DFT results

r²SCAN predicts that Sc₄CoPdCu₂ (R-3m) has a shear modulus of 42.5 GPa, a Young's modulus of 112 GPa, a Poisson ratio of 0.31, a density of 5.80 g/cm³, a hydrostatic bulk modulus of 100 GPa and a universal anisotropy index of 0.17.

r2SCAN+U gives NiVSbO₆ (P-31c) a shear modulus of 72.7 GPa, a Young's modulus of 189 GPa, a Poisson ratio of 0.30, a density of 5.67 g/cm³, a hydrostatic bulk modulus of 145 GPa and a universal anisotropy index of 0.38.

r²SCAN gives Mg₂Pd₉Pt (P4/mmm) a shear modulus of 52.9 GPa, a Young's modulus of 143 GPa, a Poisson ratio of 0.35, a density of 11 g/cm³, a hydrostatic bulk modulus of 163 GPa and a universal anisotropy index of 1.1.

r²SCAN predicts that Sr₂MnRh₂ (Immm) has a shear modulus of 26.6 GPa, a Young's modulus of 69.8 GPa, a Poisson ratio of 0.31, a density of 6.26 g/cm³, a hydrostatic bulk modulus of 62.1 GPa and a universal anisotropy index of 0.32.

r²SCAN gives Sr4Ag (Fdd2) a shear modulus of 6.3 GPa, a Young's modulus of 16.5 GPa, a Poisson ratio of 0.31, a density of 3.07 g/cm³, a hydrostatic bulk modulus of 14.7 GPa and a universal anisotropy index of 0.52.

r²SCAN gives Y₃Zr₄ (P6₃/m) a shear modulus of 27.8 GPa, a Young's modulus of 72.8 GPa, a Poisson ratio of 0.31, a density of 5.55 g/cm³, a hydrostatic bulk modulus of 64.4 GPa and a universal anisotropy index of 0.08.

r²SCAN gives Yb₂(C₂O₄)(HPO₃)₂·4H₂O (P-1) a shear modulus of 26.7 GPa, a Young's modulus of 68.2 GPa, a Poisson ratio of 0.28, a density of 3.65 g/cm³, a hydrostatic bulk modulus of 45.2 GPa and a universal anisotropy index of 1.7.

r2SCAN+rVV10 gives Yb(OH)₂Cl (Pnma) a shear modulus of 36.5 GPa, a Young's modulus of 92.0 GPa, a Poisson ratio of 0.26, a density of 5.95 g/cm³, a hydrostatic bulk modulus of 60.4 GPa and a universal anisotropy index of 0.72.

r²SCAN predicts that BaNiGe2 (R-3m) has a shear modulus of 36.5 GPa, a Young's modulus of 93.7 GPa, a Poisson ratio of 0.28, a density of 6.43 g/cm³, a hydrostatic bulk modulus of 71.5 GPa and a universal anisotropy index of 1.9.

r²SCAN gives La₂Mg₁₂In₇ (P-3) a shear modulus of 14.4 GPa, a Young's modulus of 39.1 GPa, a Poisson ratio of 0.36, a density of 4.31 g/cm³, a hydrostatic bulk modulus of 45.4 GPa and a universal anisotropy index of 2.7.

r2SCAN+U predicts that Sr₂LaMoO₆ (C2/m) has a shear modulus of 42.2 GPa, a Young's modulus of 114 GPa, a Poisson ratio of 0.35, a density of 5.59 g/cm³, a hydrostatic bulk modulus of 128 GPa and a universal anisotropy index of 2.3.

r²SCAN predicts that K₂Zn(H₂P₂O₇)₂·2H₂O (P-1) has a shear modulus of 13.6 GPa, a Young's modulus of 34.6 GPa, a Poisson ratio of 0.27, a density of 2.48 g/cm³, a hydrostatic bulk modulus of 23.9 GPa and a universal anisotropy index of 1.9.

r2SCAN+rVV10 predicts that C₁₂H₁₆FNO₄ (P-1) has a shear modulus of 6.3 GPa, a Young's modulus of 16.3 GPa, a Poisson ratio of 0.30, a density of 1.50 g/cm³, a hydrostatic bulk modulus of 12.7 GPa and a universal anisotropy index of 2.4.

r²SCAN gives Ti₂MnNiPd₂Al₂ (P-4m2) a shear modulus of 78.8 GPa, a Young's modulus of 206 GPa, a Poisson ratio of 0.31, a density of 7.22 g/cm³, a hydrostatic bulk modulus of 181 GPa and a universal anisotropy index of 0.50.

r²SCAN predicts that NbRuRhGe (I-4m2) has a shear modulus of 63.6 GPa, a Young's modulus of 175 GPa, a Poisson ratio of 0.38, a density of 10.4 g/cm³, a hydrostatic bulk modulus of 243 GPa and a universal anisotropy index of 2.5.

r²SCAN gives Fe₂Pt₃Zn (P4/mmm) a shear modulus of 84.7 GPa, a Young's modulus of 224 GPa, a Poisson ratio of 0.32, a density of 15.1 g/cm³, a hydrostatic bulk modulus of 211 GPa and a universal anisotropy index of 0.50.